Relaxed structures from a DFT study of Sn on In's site at the In core of the 90° Shockley partial in InP (F-43m)

They can include metastable forms and reference structures, such as a clean host or a free molecule. Learned potentials proposed many of the starting structures, and made any amorphous part.

The defect in the dipole's cell (In287P288Sn, charge +3), relaxed in r2SCAN:
576
Lattice="20.4103 -20.5032 0.021 22.9027 20.5032 -0.0398 0 0 16.707" pbc="T T T"
P 11.418 -10.677 0.016
In 21.086 -9.82 0.004
In 28.278 -9.816 0.002
P 21.136 -7.262 0.006
P 28.304 -7.266 0.007
In 16.334 -6.404 0.003
In 23.546 -6.398 0.004
In 30.702 -6.426 0.026
P 30.782 -3.863 0.011
P 37.693 -3.929 -0.003
P 16.479 -3.846 0.005
P 23.692 -3.839 0.001
In 18.929 -2.989 0.008
In 26.1 -2.959 -0.006
P 19.326 -0.451 0.024
In 21.745 0.439 -0.007
P 36.878 2.934 -0.011
P 22.062 2.985 -0.002
In 17.386 3.905 -0.002
In 24.484 3.861 -0.009
P 17.438 6.443 0.009
P 24.594 6.415 -0.004
P 31.882 6.354 0.035
In 34.305 7.24 -0.012
In 19.834 7.282 -0.002
In 27.016 7.256 -0.002
P 12.65 9.805 -0.012
P 19.838 9.83 0.004
P 27.05 9.819 -0.009
In 15.047 10.638 0.034
In 22.234 10.687 -0.011
In 29.469 10.665 0.001
P 22.178 13.245 -0.019
P 29.437 13.234 -0.024
In 17.393 14.028 -0.005
In 24.579 14.09 -0.029
In 31.865 3.774 0.11
P 15.006 13.182 0.09
In 14.577 0.59 0.208
In 33.185 -3.085 0.289
P 33.935 -0.615 0.9
In 12.044 0.651 1.393
P 36.009 -0.63 1.738
In 12.664 -6.296 2.041
P 12.73 -3.693 1.955
P 30.047 -0.499 2.006
In 4.665 0.435 2.048
In 25.379 0.444 1.995
In 40.853 0.447 2.03
P 11.449 3.072 1.977
In 6.743 3.912 2.008
In 13.816 3.982 2.042
In 9.072 7.287 2.044
In 23.223 17.506 2.04
P 22.86 20.057 2.03
P 17.625 -17.509 2.082
In 20.028 -16.645 2.086
P 19.911 -14.094 2.088
P 27.089 -14.059 2.074
In 15.026 -13.271 2.094
In 22.31 -13.232 2.087
P 15.035 -10.689 2.092
P 22.285 -10.681 2.088
P 29.453 -10.682 2.087
In 31.861 -9.888 2.091
In 10.213 -9.784 2.107
In 17.462 -9.828 2.095
In 24.683 -9.818 2.088
P 31.844 -7.356 2.096
P 17.517 -7.26 2.103
P 24.722 -7.267 2.089
P 10.23 -7.189 2.087
In 19.945 -6.408 2.097
In 27.12 -6.419 2.089
P 5.2 -3.851 2.089
P 27.226 -3.864 2.079
P 20.096 -3.847 2.104
In 36.514 -3.143 2.101
In 7.628 -3.025 2.11
In 15.273 -2.952 2.071
In 22.524 -2.971 2.086
In 29.622 -3.038 2.095
P 7.128 -0.471 2.053
P 22.933 -0.431 2.067
In 18.236 0.431 2.139
P 4.392 2.983 2.059
P 18.491 2.981 2.093
P 25.703 2.99 2.066
In 35.541 3.715 2.076
In 28.16 3.819 2.073
In 20.895 3.852 2.09
P 35.506 6.313 2.065
P 20.997 6.406 2.089
P 28.239 6.387 2.08
P 13.847 6.5 2.084
In 30.673 7.227 2.128
In 16.259 7.281 2.098
In 23.401 7.272 2.085
P 16.248 9.819 2.118
P 23.429 9.831 2.081
P 30.703 9.812 2.09
In 18.641 10.668 2.095
In 25.839 10.679 2.078
P 18.586 13.218 2.094
P 25.799 13.242 2.064
In 20.972 14.085 2.073
In 28.211 14.086 2.066
P 20.839 16.641 2.052
In 34.226 -6.534 2.225
P 15.834 -0.449 2.17
P 33.032 2.881 2.248
P 34.165 -3.998 2.412
In 32.35 0.414 2.649
P 12.043 -0.35 3.903
P 39.573 -0.438 4.047
In 28.824 0.426 4.038
In 37.085 0.426 3.985
P 13.86 -7.186 4.149
In 11.588 -2.893 4.11
P 26.438 -0.441 4.133
In 1.138 0.435 4.143
In 7.834 0.663 4.148
P 14.898 2.989 4.129
P 36.851 2.969 4.144
P 7.933 3.141 4.143
In 39.287 3.838 4.123
In 10.358 3.924 4.087
P 10.265 6.455 4.135
P 29.496 13.292 4.15
P 24.439 16.642 4.133
In 19.639 17.525 4.129
P 21.233 -17.52 4.172
In 23.616 -16.645 4.172
P 16.275 -14.106 4.175
P 23.505 -14.1 4.175
In 18.692 -13.247 4.175
In 25.89 -13.235 4.171
P 11.418 -10.686 4.189
P 18.677 -10.688 4.177
P 25.856 -10.693 4.176
In 28.251 -9.862 4.174
In 13.83 -9.778 4.169
In 21.088 -9.829 4.177
P 21.14 -7.273 4.178
P 28.249 -7.327 4.178
In 30.661 -6.587 4.19
In 16.314 -6.376 4.187
In 23.546 -6.406 4.176
In 9.019 -6.302 4.181
P 30.64 -4.067 4.168
P 23.686 -3.851 4.171
P 37.706 -3.903 4.202
P 16.427 -3.809 4.198
P 9.046 -3.683 4.17
In 3.935 -3.012 4.17
In 18.901 -2.973 4.185
In 26.091 -2.987 4.165
P 3.562 -0.457 4.156
P 19.335 -0.437 4.247
In 14.592 0.433 4.197
In 21.777 0.435 4.183
P 29.353 2.944 4.183
P 22.077 2.984 4.17
In 17.313 3.838 4.172
In 24.5 3.852 4.157
P 31.876 6.346 4.24
P 17.403 6.393 4.186
P 24.609 6.414 4.166
In 34.306 7.226 4.159
In 12.66 7.306 4.171
In 19.806 7.251 4.177
In 27.03 7.269 4.165
P 12.64 9.835 4.179
P 19.827 9.806 4.179
P 27.072 9.839 4.162
In 15.054 10.623 4.214
In 22.223 10.673 4.17
In 29.494 10.705 4.171
P 22.173 13.232 4.161
In 17.395 14.046 4.188
In 24.573 14.082 4.152
In 31.847 3.766 4.331
P 15.026 13.158 4.267
In 32.925 -3.122 4.491
P 32.249 -0.635 5.128
P 30.17 -0.632 5.95
P 36.123 -0.502 6.13
In 40.82 0.435 6.137
In 11.376 0.644 6.097
In 29.582 -3.125 6.241
In 7.639 -3.006 6.235
In 4.683 0.439 6.249
In 25.35 0.458 6.249
P 4.402 2.986 6.237
P 11.459 3.132 6.238
In 28.125 3.849 6.245
P 35.555 6.401 6.249
In 9.075 7.293 6.227
In 25.844 10.676 6.25
P 25.805 13.242 6.238
In 20.974 14.094 6.246
In 28.218 14.088 6.234
P 20.838 16.653 6.22
In 23.224 17.517 6.219
P 22.861 20.068 6.179
P 17.604 -17.517 6.254
In 20.015 -16.657 6.256
P 19.902 -14.103 6.265
P 27.093 -14.052 6.268
In 15.068 -13.226 6.263
In 22.303 -13.242 6.265
P 15.051 -10.657 6.253
P 22.277 -10.689 6.268
P 29.455 -10.674 6.262
In 31.858 -9.863 6.293
In 10.214 -9.79 6.278
In 17.477 -9.819 6.262
In 24.675 -9.828 6.265
P 17.53 -7.258 6.259
P 24.708 -7.278 6.268
P 31.845 -7.329 6.302
P 10.229 -7.195 6.273
In 19.955 -6.407 6.264
In 27.108 -6.447 6.269
In 12.668 -6.324 6.259
P 20.104 -3.852 6.26
P 27.189 -3.896 6.265
P 5.213 -3.846 6.251
P 12.735 -3.723 6.259
In 22.53 -2.979 6.261
In 36.507 -3.048 6.273
In 15.248 -2.92 6.303
P 7.146 -0.447 6.278
P 22.939 -0.44 6.266
In 18.085 0.439 6.306
P 18.473 2.979 6.263
P 25.683 3.001 6.256
In 20.889 3.842 6.253
In 35.636 3.84 6.274
In 6.75 3.921 6.275
In 13.894 3.927 6.251
P 20.997 6.401 6.262
P 28.228 6.409 6.262
P 13.844 6.458 6.252
In 16.252 7.272 6.278
In 23.404 7.266 6.253
In 30.66 7.253 6.305
P 16.246 9.812 6.302
P 23.433 9.827 6.255
P 30.698 9.83 6.267
In 18.643 10.657 6.267
P 18.596 13.205 6.266
In 34.238 -6.523 6.37
P 15.59 -0.368 6.4
P 33.218 2.938 6.429
P 34.191 -3.982 6.486
In 33.843 0.463 6.819
P 10.559 -0.502 8.175
In 29.123 0.434 8.192
In 37.36 0.403 8.161
P 21.228 -17.522 8.342
In 23.609 -16.645 8.343
P 23.514 -14.095 8.349
In 13.841 -9.81 8.349
In 28.278 -9.812 8.348
P 13.893 -7.234 8.325
In 16.335 -6.403 8.349
P 16.483 -3.844 8.342
In 11.302 -3.003 8.283
In 26.1 -2.959 8.346
P 39.75 -0.455 8.266
P 19.333 -0.448 8.34
P 26.633 -0.432 8.263
In 1.139 0.432 8.319
In 21.75 0.441 8.329
P 36.879 2.935 8.341
P 7.952 3.031 8.332
P 22.065 2.988 8.346
P 29.387 2.974 8.311
In 24.486 3.863 8.342
In 39.289 3.853 8.316
P 24.596 6.418 8.348
P 10.264 6.488 8.32
In 34.304 7.24 8.342
In 12.674 7.285 8.346
P 12.653 9.814 8.347
P 27.051 9.823 8.345
In 22.241 10.695 8.344
P 29.439 13.239 8.333
P 22.187 13.254 8.336
In 17.395 14.031 8.35
In 24.59 14.1 8.328
P 24.465 16.662 8.306
In 19.64 17.493 8.316
P 16.278 -14.092 8.355
In 18.694 -13.236 8.355
In 25.893 -13.2 8.353
P 11.417 -10.677 8.371
P 18.674 -10.676 8.356
P 25.878 -10.658 8.353
In 21.086 -9.82 8.355
P 21.136 -7.262 8.358
P 28.304 -7.263 8.357
In 8.95 -6.402 8.366
In 23.546 -6.398 8.356
In 30.703 -6.425 8.38
P 30.781 -3.862 8.364
P 37.695 -3.926 8.35
P 8.861 -3.828 8.363
P 23.692 -3.839 8.353
In 3.971 -2.996 8.35
In 18.934 -2.987 8.352
P 3.602 -0.441 8.365
In 8.217 0.498 8.404
P 15.017 3.115 8.359
In 17.4 3.915 8.363
In 10.303 3.969 8.351
P 31.881 6.354 8.389
P 17.446 6.453 8.366
In 19.842 7.289 8.354
In 27.018 7.259 8.352
P 19.844 9.838 8.359
In 15.051 10.644 8.392
In 29.47 10.669 8.357
P 15.008 13.186 8.445
In 31.864 3.774 8.464
In 33.184 -3.085 8.642
In 14.566 0.607 8.57
P 33.933 -0.614 9.253
In 12.091 0.615 9.883
P 36.008 -0.629 10.089
P 12.771 -3.743 10.304
In 25.378 0.445 10.346
P 17.627 -17.507 10.432
In 20.031 -16.643 10.433
P 19.911 -14.093 10.438
P 27.089 -14.061 10.433
In 15.026 -13.271 10.446
In 22.31 -13.231 10.435
P 15.036 -10.689 10.443
P 22.285 -10.679 10.439
P 29.448 -10.661 10.439
In 31.862 -9.883 10.45
In 17.461 -9.827 10.446
In 24.682 -9.816 10.441
P 24.72 -7.265 10.442
In 19.944 -6.405 10.448
In 27.119 -6.417 10.44
In 12.68 -6.332 10.392
P 27.224 -3.862 10.432
In 22.523 -2.969 10.437
In 29.62 -3.037 10.448
In 15.301 -2.945 10.418
P 30.044 -0.498 10.361
P 22.93 -0.427 10.412
In 40.856 0.449 10.37
P 4.379 2.991 10.417
P 11.441 3.048 10.396
P 18.512 2.985 10.448
P 25.703 2.991 10.417
In 35.542 3.715 10.428
In 28.16 3.82 10.425
In 6.728 3.907 10.39
In 20.91 3.858 10.443
In 13.809 3.969 10.419
P 35.507 6.313 10.417
P 21.007 6.413 10.443
P 28.24 6.388 10.434
P 13.849 6.491 10.448
In 9.06 7.314 10.399
In 23.409 7.281 10.439
P 23.438 9.841 10.435
P 30.704 9.813 10.445
In 18.642 10.669 10.449
In 25.848 10.693 10.432
P 18.588 13.219 10.447
P 25.815 13.26 10.42
In 20.974 14.087 10.427
In 28.229 14.115 10.424
P 20.843 16.644 10.405
In 23.226 17.509 10.392
P 22.864 20.059 10.359
In 10.213 -9.785 10.465
P 31.845 -7.351 10.451
P 17.516 -7.258 10.452
P 10.235 -7.191 10.45
P 5.233 -3.815 10.451
P 20.095 -3.843 10.453
In 36.514 -3.141 10.454
In 7.657 -2.95 10.493
P 15.9 -0.448 10.482
In 18.282 0.432 10.469
In 4.751 0.457 10.473
In 30.674 7.228 10.482
In 16.26 7.279 10.455
P 16.249 9.818 10.474
In 34.226 -6.531 10.579
P 7.234 -0.374 10.593
P 33.032 2.881 10.601
P 34.165 -3.996 10.765
In 32.348 0.414 11.003
P 12.329 -0.451 12.233
In 37.084 0.426 12.335
P 39.571 -0.438 12.388
In 28.821 0.426 12.393
P 21.22 -17.516 12.524
In 23.601 -16.635 12.526
P 16.275 -14.103 12.528
P 23.499 -14.091 12.527
In 18.692 -13.244 12.526
In 25.887 -13.233 12.526
P 11.421 -10.69 12.543
P 18.676 -10.685 12.529
P 25.853 -10.691 12.53
In 28.245 -9.853 12.529
In 13.834 -9.784 12.526
In 21.087 -9.827 12.529
P 21.138 -7.27 12.531
P 28.247 -7.319 12.533
P 13.866 -7.196 12.512
In 30.66 -6.584 12.544
In 16.316 -6.376 12.539
In 23.544 -6.403 12.529
In 9.028 -6.276 12.54
P 30.639 -4.064 12.522
P 23.682 -3.847 12.525
P 9.074 -3.652 12.54
In 3.931 -3.003 12.524
In 18.907 -2.97 12.539
In 26.089 -2.986 12.519
In 11.644 -2.927 12.452
P 3.52 -0.458 12.49
P 26.432 -0.439 12.487
In 1.112 0.439 12.481
In 21.789 0.437 12.536
P 29.352 2.944 12.537
P 14.93 2.973 12.482
P 22.086 2.986 12.525
P 36.851 2.969 12.496
P 7.877 3.087 12.505
In 17.327 3.841 12.526
In 39.287 3.84 12.474
In 24.506 3.856 12.511
In 10.272 3.971 12.466
P 17.411 6.394 12.54
P 24.614 6.418 12.52
P 10.253 6.495 12.482
In 34.307 7.223 12.512
In 12.659 7.303 12.532
In 19.811 7.254 12.53
In 27.034 7.274 12.519
P 12.641 9.834 12.534
P 19.829 9.807 12.532
P 27.078 9.846 12.515
In 22.225 10.675 12.524
In 29.499 10.716 12.524
P 22.174 13.233 12.514
P 29.507 13.305 12.505
In 17.395 14.046 12.541
In 24.574 14.085 12.505
P 24.437 16.643 12.485
In 19.637 17.525 12.479
P 37.704 -3.903 12.555
P 16.435 -3.809 12.552
P 19.351 -0.436 12.597
In 14.737 0.408 12.565
P 31.877 6.345 12.593
In 15.053 10.623 12.569
P 15.026 13.158 12.62
Sn 8.411 0.596 12.691
In 31.847 3.765 12.685
In 32.925 -3.12 12.845
P 32.248 -0.633 13.482
In 11.002 0.605 14.076
P 30.169 -0.631 14.303
P 36.127 -0.501 14.483
In 40.803 0.434 14.484
P 11.423 3.067 14.534
P 22.835 20.065 14.517
P 17.597 -17.517 14.608
In 20.007 -16.654 14.611
P 19.898 -14.1 14.619
P 27.085 -14.061 14.62
In 15.069 -13.225 14.619
In 22.299 -13.239 14.619
P 15.052 -10.656 14.614
P 22.275 -10.686 14.622
P 29.449 -10.664 14.617
In 31.856 -9.862 14.646
In 10.215 -9.791 14.629
In 17.478 -9.817 14.618
In 24.673 -9.826 14.619
P 17.529 -7.256 14.616
P 24.706 -7.276 14.622
P 10.234 -7.197 14.623
In 19.954 -6.405 14.62
In 27.108 -6.446 14.626
In 12.673 -6.326 14.62
P 27.188 -3.895 14.62
P 5.207 -3.845 14.601
P 20.102 -3.849 14.619
P 12.746 -3.732 14.629
In 29.581 -3.124 14.595
In 7.616 -2.95 14.583
In 22.528 -2.977 14.618
In 36.507 -3.048 14.626
P 6.99 -0.418 14.557
P 22.933 -0.437 14.629
In 4.598 0.457 14.585
In 25.346 0.458 14.607
P 4.367 3.001 14.596
P 18.486 2.977 14.617
P 25.684 3.001 14.612
In 20.897 3.843 14.609
In 28.125 3.849 14.599
In 35.638 3.839 14.627
In 6.726 3.907 14.619
In 13.842 3.871 14.578
P 13.835 6.417 14.599
P 21 6.401 14.616
P 28.229 6.41 14.615
P 35.557 6.4 14.603
In 9.06 7.306 14.579
In 16.237 7.254 14.628
In 23.406 7.266 14.606
P 23.434 9.826 14.609
P 30.699 9.83 14.618
In 18.636 10.649 14.62
In 25.845 10.676 14.603
P 18.591 13.198 14.619
P 25.804 13.241 14.591
In 20.968 14.089 14.598
In 28.217 14.091 14.586
P 20.83 16.648 14.572
In 23.214 17.514 14.568
P 31.845 -7.329 14.655
In 34.238 -6.522 14.723
In 15.257 -2.929 14.661
In 18.127 0.435 14.674
In 30.66 7.253 14.657
P 16.24 9.797 14.654
P 34.191 -3.981 14.839
P 15.657 -0.389 14.784
P 33.219 2.938 14.782
In 33.845 0.463 15.173
P 10.534 -0.459 16.365
In 29.123 0.434 16.546
In 37.361 0.402 16.518
In 11.275 -2.943 16.609
P 39.751 -0.455 16.625
P 26.633 -0.433 16.619
In 8.171 0.454 16.638
In 10.283 3.95 16.625
P 21.214 -17.521 16.7
In 23.595 -16.64 16.706
P 16.278 -14.093 16.712
P 23.508 -14.09 16.707
In 18.694 -13.236 16.711
In 25.89 -13.2 16.7
P 18.674 -10.677 16.711
P 25.876 -10.658 16.707
In 13.839 -9.804 16.709
P 13.889 -7.225 16.694
In 8.947 -6.4 16.707
P 8.853 -3.829 16.689
In 3.949 -3.009 16.693
P 3.512 -0.463 16.686
In 1.079 0.429 16.671
P 7.938 3.003 16.665
P 29.388 2.974 16.665
P 15.001 3.1 16.694
In 39.288 3.852 16.673
P 10.257 6.474 16.656
In 12.667 7.274 16.681
P 24.446 16.65 16.657
In 19.638 17.492 16.67
